First-principles data

At the r2SCAN meta-GGA level, Sn-doped β-Ga2O3 (C2/m, 8.33% of Ga sites substituted, 3.2×10²¹ cm⁻³) (ordered array of neutral impurities, 6 nearest-neighbor O, pure host's r2SCAN lattice, local symmetry C_s, spin-orbit coupling neglected) (remark: not checked against measurements) shows a Fermi level relative to the conduction band minimum in the rigid-band model of the undoped host with the same number of electrons of 1.895 eV and a Fermi-level density of states N(E_F) for the same number of electrons in rigid host bands of 3.6e+21 per eV per cm³. According to TASK on r2SCAN geometries, scandium-doped R3m InGaZnO4 with a dopant concentration of 3.1×10²¹ cm⁻³ (25% of the gallium sites) (crystalline, Ga and Zn in distinct layers, ordered neutral dopants, lattice constants fixed at pristine r2SCAN values, SOC neglected) (remark: not checked against measurements) has a doped-to-undoped conduction band velocity ratio at the filling level for one electron per dopant, corrected for supercell band folding of 1.02, a retained spectral weight (unfolded conduction band, at the level for 1 electron/dopant) of 92 %, a proportion of conduction-band wavefunction weight on Sc sites at E_F assuming one electron per dopant of 1.5 % and a CB weight on replaced host atom (undoped, at E_F for n = N_dopant) of 4.8 %. At the PBE0-D3(BJ)/SMD//B3LYP-D4 level, Si-N bond scission by aqueous H3PO4 in Si(NH2)F2-NHSiH3 (a model cluster for Si3N4) (3 additional explicit H₂O, etchant at 1 mol L⁻¹, associative reaction path) (remark: this method missed its lab check; the vibrations don't confirm a saddle) shows a Gibbs free energy of the first transition state (Si-O bond formation) relative to the separated reactants at 25 °C of 27.7 kJ mol⁻¹. At the DD-PBE0 on HSE06 geometries level, N on O's site in rutile SnO2 (P42/mnm) (charge 0, spin 1/2, about C2v symmetry, nucleus: Sn with 5 O at 2.03 to 2.07 Å and 1 N at 2.10 Å, 2.1 Å from the atom with the most spin) shows a spin-up minus spin-down electron count in the atom's Voronoi cell of -0.004 electrons. According to PBE0-D3(BJ)//ωB97M-V, the gas-phase reaction Pb(OMe)2 → PbH(OMe) + HCHO (remark: not checked against measurements; the saddle lies below the separated products) has a single-step enthalpy barrier at 298 K of 121.9 kJ mol⁻¹. At the ωB97X-D3(BJ) level, gaseous GaH2Br (name: bromodihydridogallium) shows an ω_1 (harmonic, 6 modes in ascending order) of 315 cm-1, an ω_2 (harmonic, 6 modes in ascending order) of 495 cm-1, an ω_3 (harmonic, 6 modes in ascending order) of 618 cm-1, an ω_4 (harmonic, 6 modes in ascending order) of 746 cm-1, an ω_5 (harmonic, 6 modes in ascending order) of 2053 cm-1 and an ω_6 (harmonic, 6 modes in ascending order) of 2055 cm-1. According to transition-state theory on r2SCAN+rVV10, the etch step (*O)3Si(CH3) + HF(g) + NH3(g) → (*O)3SiF + CH4(g) + NH3(g) (HF replacing CH3, with NH3 as the proton's relay) on a-SiO2 surface at a coverage of 4.1 Si-CH3 nm⁻² (Si site, reactant r(Si-O) = 1.62, 1.64, 1.67 Å and r(Si-C) = 1.85 Å, rupture of the 1.85 Å bond, A_cell = 1.45 nm²) (remark: this method missed its lab check on barriers; a lower path may exist; may include the release of crowding strain; one patch of a glass that a learned potential made; one site of one small amorphous model) has a log10(k/s⁻¹) for barrier crossing from the adsorbed state at 25 °C of -23.1, a log10(k/s⁻¹) for barrier crossing from the adsorbed state at 250 °C of -8.4 and a log10(k/s⁻¹) for barrier crossing from the adsorbed state at 600 °C of -0.6. At the r2SCAN meta-GGA level, diffusion of the Si vacancy along the coincidence interface of tetragonal MoSi2(110) with Ti(0001) (matched at 4:9 surface cells, rotated by 0.1°, Ti strained by 2.8% and 2.5%) (remark: this method missed its lab check; an idealized interface) shows an energy change on moving the defect from bulk MoSi2 to the boundary (negative if energetically favourable) of -1.78 eV. At the ωB97M-V//r2SCAN+rVV10 level, the reaction SiCl2(g) + Cl* → SiCl3* (insertion in a surface bond) at a surface Si atom on Cl-covered Si(001)-2×1 (periodic surface cell, 2.36 nm²) (remark: not checked against measurements) shows an E_ads of the unreacted molecule (negative = bound) of -0.31 eV and an E(product) − E(separated reactants) of -1.50 eV. According to HISS, a nickel dopant on a silicon site in 4H-silicon carbide (at the h site of Si, total magnetic moment 2 μ_B for q = 0 and 3 μ_B for q = -1) (remark: from an extrapolated curve; such barriers missed their lab check, and real ones can be far lower) has a hole capture barrier E_b (classical, CCD, initial charge state q = -1) of 0.47 eV. At the PBEsol ΔSCF on r2SCAN+rVV10 geometries level, a Cl atom (bonded to Si, and to Rh of the surface; one of 4 alike) of intact adsorbed Si2Cl6 on bare Rh(111) (coverage 1.01 per nm²) (remark: its lab check passed, but had no case like this; at best metastable, as a reacted form is lower) shows a Cl 2p3/2 core-level binding energy relative to E_F (calibrated against one experimental peak) of 200.02 eV. According to PBEsol ΔSCF on r2SCAN+rVV10 geometries, a Zn atom (in C2H5Zn; bonded to C, and to 3 Cu of the surface) of reacted ZnEt2 (split into C2H5Zn (on Cu) and C2H5 (on Cu)) on clean (111) surface of copper (θ = 0.67 nm⁻²) (remark: not checked against measurements; other products may be lower) has a core-level Zn 2p3/2 binding-energy shift (relative to Zn bonded to 2 C in gaseous ZnEt2, after adding the adsorbate-free surface's work function) of -2.18 eV.